Simulation summary

Calculations on interstitial Na in amorphous TiO₂ (q = +1, ensemble mean over amorphous models, lowest-energy site in each) with r²SCAN (remark: a learned potential made the glass) yield a Bader charge on the Na atom of 0.89 e and a total spin magnetic moment of 0 μ_B.